## weberite-type Ag2Te2O7
DFT-r2SCAN results
absorptive part of the interband relative permittivity at 3 eV: 1.9
absorptive part of the interband relative permittivity at 5 eV: 1.5

## CaCu5Si2 [Immm, #71]
DFT-r2SCAN results
absorptive part of the interband relative permittivity at 3 eV: 6.7
absorptive part of the interband relative permittivity at 5 eV: 7.0

## YSc2Cu4Si4 [Immm, #71]
DFT-r2SCAN results
absorptive part of the interband relative permittivity at 3 eV: 17
absorptive part of the interband relative permittivity at 5 eV: 10

## Mg5ZnIn4 [P4/mmm, #123]
DFT-r2SCAN results
absorptive part of the interband relative permittivity at 3 eV: 6.1
absorptive part of the interband relative permittivity at 5 eV: 1.2

## La2Ag2Al3 [C2/m, #12]
DFT-r2SCAN results
absorptive part of the interband relative permittivity at 0.5 eV: 67
absorptive part of the interband relative permittivity at 0.75 eV: 46
absorptive part of the interband relative permittivity at 1 eV: 39
absorptive part of the interband relative permittivity at 1.25 eV: 33
absorptive part of the interband relative permittivity at 1.5 eV: 26
absorptive part of the interband relative permittivity at 2 eV: 19

## Rh5Zn4Ge [P4/mmm]
DFT-r2SCAN results
absorptive part of the interband relative permittivity at 0.5 eV: 65
absorptive part of the interband relative permittivity at 0.75 eV: 36
absorptive part of the interband relative permittivity at 1 eV: 20
absorptive part of the interband relative permittivity at 1.25 eV: 16
absorptive part of the interband relative permittivity at 1.5 eV: 17
absorptive part of the interband relative permittivity at 2 eV: 16

## CaAgSb2 [P4/nmm, #129]
r²SCAN+rVV10 results
absorptive part of the interband relative permittivity at 0.5 eV: 114
absorptive part of the interband relative permittivity at 0.75 eV: 64
absorptive part of the interband relative permittivity at 1 eV: 25
absorptive part of the interband relative permittivity at 1.25 eV: 12
absorptive part of the interband relative permittivity at 1.5 eV: 7.2
absorptive part of the interband relative permittivity at 2 eV: 3.5

## Eu2Pt3Si5 [Ibam, #72]
DFT-r2SCAN results
absorptive part of the interband relative permittivity at 0.5 eV: 77
absorptive part of the interband relative permittivity at 0.75 eV: 54
absorptive part of the interband relative permittivity at 1 eV: 39
absorptive part of the interband relative permittivity at 1.25 eV: 26
absorptive part of the interband relative permittivity at 1.5 eV: 19
absorptive part of the interband relative permittivity at 2 eV: 13